DFT results

Q: What does LDA give for YNiSn (P-62m) (remark: doubtful: it includes the strain energy of another functional's geometry)?
A: The enthalpy of formation is -0.65 eV per atom.

Task: estimate the r2SCAN+rVV10 result for a (10-11) slab of Ti2CeO6 (P-31m, #162) (13.0 Å thin film).
Answer: IP 7.34 eV

Q: What does PBEsol+DMFT give for MnSn4Te4Se (I4)?
A: The calculated energy band gap is 0.76 eV.

Q: What does HISS+SOC give for ZnHgMg2S4 (I-42m, #121)?
A: The electron band mass is 0.24 m₀.

Task: estimate the PET-OMat-S (machine-learned potential) result for a (11-20) slab of NiCo2Ir (P-6m2, #187) (6.5 Å thin film).
Answer: surface energy γ 2.48 J/m^2

Task: estimate the HISS result for neutral antisite Cu on the Au sublattice (Cu_{Au}) in Sn4Cu3Au (P-3m1, #164) (48-atom host supercell).
Answer: electronic DOS in a window of about ±0.4 eV centered on the Fermi energy 0.274 states/eV per atom

Q: What does r2SCAN+D3(BJ) give for a two-dimensional crystal of W2TaS4Se2 (Cm, #8) (layer count 2) (remark: doubtful)?
A: The WF is 5.50 eV.

Task: estimate the GAM result for a neutral Ge-site vacancy (V_{Ge}) in Sr3Ga3Ge2TaO14 (P321, #150) (46-atom host supercell).
Answer: total magnetization of the cell 2 μ_B and highest spin magnetic moment among all atomic sites 0.985 μ_B

Task: estimate the r²SCAN result for Sb replacing Te (Sb_{Te}) (site 1 of 2) in Pb8Se5Te3 (C2/m, #12) (1-in-9 replacement).
Answer: length of lattice vector a 7.680 Å, b 4.456 Å, unit-cell parameter c 29.31 Å, doped-site bond distance d_avg, averaged over the 6 nearest neighbours 3.130 Å and ΔV/V (per-atom volumes) -0.542 %

Task: estimate the r2SCAN+rVV10 result for the (110) surface of Ir8Co (I4/mmm) (11.4 Å film).
Answer: WF 5.68 eV

Q: What does PET-OMAD-S (machine-learned potential) give for Te replacing As (Te_{As}) (site 1 of 5) in GaIn5As5Sb (Cm, #8) (1-in-15 replacement)?
A: The energy of substitution is -0.12 eV.

Task: estimate the r²SCAN result for a neutral S-site vacancy (V_{S}) in gersdorffite-P213 (NiAsS) (24-atom host supercell).
Answer: average outward displacement of the defect's nearest neighbors -0.025 Å and maximum host-atom displacement 0.339 Å

Task: estimate the GGA-PBEsol result for Ba2InTe4 (P21/m) (remark: doubtful: the k-points may have missed a band edge, or a crossing of bands).
Answer: electronic DOS in a window of about ±0.4 eV centered on the Fermi energy 0.026 states/eV per atom

Task: estimate the r²SCAN result for MnCo4AgSe8 (F-43m, #216).
Answer: length of lattice vector a 10.20 Å, D_calc 6.452 g/cm³, average nearest-neighbor distance 2.401 Å and mean nearest-neighbour (NN) distance of selenium for a coordination number of 4 2.420 Å

Task: estimate the HSE06 result for a neutral W-on-Ge antisite (next to 4 Mo, 5 Si and 1 W) in W2MoGe2Si4 (I4mm) (36-atom cell).
Answer: electronic DOS in a window of about ±0.4 eV centered on the Fermi energy 0.196 states/eV per atom

Q: What does r2SCAN+rVV10 give for Si replacing Al (Si_{Al}) in AlCr5 (Cmmm, #65) (1-in-4 replacement) (remark: doubtful)?
A: The total magnetization of the cell is 11 μ_B and the highest spin magnetic moment among all atomic sites is 2.541 μ_B.

Q: What does r²SCAN give for a (11-20) slab of Zn3Mg2STe4 (R3m, #160) (6.4 Å thin film)?
A: The conduction band minimum below the vacuum level is 3.31 eV.

Q: What does GGA-PBEsol give for InNi2La (Pmma, #51)?
A: The atomic volume is 18.7 Å3/atom.

Task: estimate the r²SCAN result for BaSr3Se3Te (Immm).
Answer: G_VRH 25.38 GPa, E_VRH 62.82 GPa, energy relative to the composition-weighted average of Ba4Se3Te and Sr4Se3Te in their I4/mmm forms 22.79 meV atom⁻¹, Poisson's ratio νH in the Hill approximation 0.238, polycrystalline longitudinal sound velocity 3.996 km s⁻¹ and isotropic aggregate VS 2.343 km s⁻¹

Q: What does GGA-PBEsol give for a (100) slab of MoTi4HfN6 (C2/m, #12) (9.1 Å thin film)?
A: The WF is 3.50 eV.

Q: What does MACE-MPA-0 (machine-learned potential) give for Ba4Al3InSn4H4 (P3m1)?
A: The elastic-constant Debye temperature TD is 255.2 K.

Q: What does mBEEF give for Mn substituting for Ti in Ti2Si3 (P63/mmc) (1 in 16) (remark: doubtful: it includes the strain energy of another functional's geometry)?
A: The energy of substitution is 1.25 eV.

Q: What does r²SCAN give for a (110) slab of V2Y2O7 (C2/m, #12) (5.3 Å thin film)?
A: The highest spin magnetic moment among all atomic sites is 0.803 μ_B.

Q: What does r2SCAN+rVV10 give for Cu9Ni3Pt4 (Amm2, #38)?
A: The electronic DOS in a window of about ±0.4 eV centered on the Fermi energy is 0.589 states/eV per atom, the spin polarisation of the electronic states near the Fermi level is -38.60 % and the highest spin magnetic moment among all atomic sites is 0.876 μ_B.

Q: What does OFR2 give for Sb replacing Bi (Sb_{Bi}) in Sr4PBiO (I4mm, #107) (1-in-5 replacement) (remark: doubtful: it includes the strain energy of another functional's geometry)?
A: The energy of substitution is -0.34 eV.

Q: What does mBEEF give for a neutral Ta-site vacancy (V_{Ta}) (next to 2 Mo and 6 Ta) in MoTa7 (Im-3m, #229) (32-atom host supercell)?
A: The electronic DOS in a window of about ±0.4 eV centered on the Fermi energy is 1.076 states/eV per atom.

Q: What does r²SCAN give for SnPb4S3Se2 (Cm, #8) (remark: doubtful)?
A: The harmonic average of the effective mass of holes over crystal directions is 0.188 m₀.

Q: What does r²SCAN give for a (11-20) slab of AlZr2N (R-3m, #166) (9.6 Å thin film)?
A: The surface energy γ is 1.89 J/m^2.

Q: What does HSE06 give for the (100) surface of ZrTaCoSi2 (I-4m2) (7.5 Å film)?
A: The magnetization M is 0.19 μ_B/atom.

Task: estimate the LDA result for a (101)-oriented film of SnInCu (~11 Å slab cut parallel to {111} of the cubic parent structure, with Bi occupying the outermost In sites).
Answer: WF 4.35 eV

Q: What does PET-OMat-S (machine-learned potential) give for SnNiMn (P63/mmc, #194)?
A: The C44 is 29.57 GPa, the Poisson's ratio νH in the Hill approximation is 0.383, the polycrystalline longitudinal sound velocity is 3.981 km s⁻¹, the isotropic aggregate VS is 1.736 km s⁻¹ and the elastic-constant Debye temperature TD is 235.9 K.

Task: estimate the r²SCAN result for NiCu3Ca2As4 (P-4m2, #115).
Answer: electronic DOS in a window of about ±0.4 eV centered on the Fermi energy 0.382 states/eV per atom